Calculated properties

compound	symmetry	system	functional	remark	result	observed
rutile vanadium dioxide	-	-	r2SCAN	-	enthalpy of formation -2.7 eV/atom	formation enthalpy -713 kJ/mol (tetragonal)
CaMn4Al8	I4/mmm	neutral Mn vacancy, 26-atom cell, from the pure elements	PBEsol	doubtful	E_f 1.7 eV	-